the reaction Ti(CH3C(CH3)O)* → Ti* + CH3C(CH3)O* on Si-terminated C49-TiSi2(021) (axes a < c < b) was studied in optB88-vdW//rev-vdW-DF2 (remark: the same calculation in rev-vdW-DF2 missed its lab check; the saddle has no imaginary mode on a rigid slab), where its activation barrier from the adsorbed reactant equals 1.31 eV. the gas-phase dissociative ionization e⁻ + GeH(OMe)3 → Ge(OMe)3 + H⁺ + 2 e⁻ was studied in PBE0-D3(BJ)//ωB97X-D3(BJ) (remark: not checked against measurements), where its thermochemical threshold energy at 0 K equals 16.95 eV. Within harmonic transition-state theory on optB88-vdW//rev-vdW-DF2, MoCl5* → MoCl4* + Cl* on Mo(110) precovered with 23.2 B/nm² (supercell area of 1.12 nm²) (remark: the same calculation in rev-vdW-DF2 missed its lab check on clean surfaces' barriers; the saddle is mainly another motion than the bond's breaking; further bonds break past the saddle) is found to have a log10 of the forward rate constant in s⁻¹ (200 °C) of 9.6, a log10 of the forward rate constant in s⁻¹ (300 °C) of 10.0, a log10 of the forward rate constant in s⁻¹ (400 °C) of 10.3 and a log10 of the reaction probability per collision from the gas (300 °C) of 0.0. Hf-alloyed SrTiO3 perovskite with 3 Hf on the Ti sublattice per 8 formula units (stress-free P1 structure, one SQS configuration) was studied in DD-PBE0 on r²SCAN+rVV10 geometries (remark: not checked against measurements), where its calculated band gap equals 4.0 eV.